Task: estimate the r2SCAN meta-GGA result for tetragonal LaTcNiSi2 [No. 119].
Answer: average QTAIM charge of La 1.53 e, average QTAIM charge of Tc -0.77 e, average QTAIM charge of Ni -0.42 e and average QTAIM charge of Si -0.17 e

Q: What does r2SCAN+rVV10 give for rhombohedral ordered K0.5Na0.5SnI3 [No. 146]?
A: The ΔHf is -0.91 eV/atom.

Task: estimate the r2SCAN+U result for triclinic V2Si2O7 [No. 2].
Answer: average QTAIM charge of V 2.01 e, average QTAIM charge of Si 3.34 e and average QTAIM charge of O -1.53 e

Q: What does r2SCAN+rVV10 give for tetragonal Cu6NbVTe8 [No. 111]?
A: The compression modulus is 38 GPa.

Q: What does r2SCAN meta-GGA give for orthorhombic Ta5Cu [No. 65]?
A: The real part ε1 of the complex permittivity for 633 nm light is -7.3 and the absorptive part ε2 of the complex permittivity for 633 nm light is 20.

Q: What does r2SCAN+U shifted to the HSE06 gap give for monoclinic Mn2Si2O7 [No. 12]?
A: The refractive index (589 nm, 32° from c) is 1.76, the RI at 589 nm (vibration direction 51° from a) is 2.00 and the n (E ∥ b, λ = 589 nm) is 2.03.

Q: What does r2SCAN meta-GGA give for tetragonal U2Co2Al [No. 127]?
A: The reflectivity for light of wavelength 450 nm is 56 %, the reflectivity for light of wavelength 550 nm is 61 %, the reflectivity for light of wavelength 633 nm is 62 % and the reflectivity for light of wavelength 650 nm is 62 %.

Task: estimate the r2SCAN+rVV10 shifted to the HSE06 gap result for triclinic ZnCl6 [No. 2].
Answer: n (λ = 589 nm, E at 20° to b) 1.71, RI at 589 nm (vibration direction 23° from a) 1.74 and refractive index (589 nm, 26° from c) 2.52